Calculated properties

According to scalar-relativistic r2SCAN, the Re + Os system (two neutral atoms in free space) (lowest electronic state found, relative to the separate atoms) (remark: not checked against measurements) has an interaction energy (0.45 Å apart) of 7506.0 eV, an interaction energy (0.5 Å apart) of 5277.9 eV, an interaction energy (0.6 Å apart) of 2660.9 eV, an interaction energy (0.7 Å apart) of 1447.2 eV, an interaction energy (0.8 Å apart) of 821.7 eV and an interaction energy (0.9 Å apart) of 478.4 eV.

At the scalar-relativistic PBE0 level, the Os + Tl system (two neutral atoms in free space) (lowest electronic state found, relative to the separate atoms) (remark: not checked against measurements; lacks spin-orbit coupling, which matters here) shows an interaction energy (1.2 Å apart) of 145.3 eV, an interaction energy (1.3 Å apart) of 95.01 eV, an interaction energy (1.4 Å apart) of 62.31 eV, an interaction energy (1.5 Å apart) of 40.88 eV, an interaction energy (1.6 Å apart) of 26.64 eV and an interaction energy (1.8 Å apart) of 10.52 eV.

At the scalar-relativistic ωB97M-V level, the Ta + Hg system (two neutral atoms in free space) (lowest electronic state found, relative to the separate atoms) (remark: not checked against measurements) shows an interaction energy (1 Å apart) of 321.4 eV and an interaction energy (1.1 Å apart) of 202.5 eV.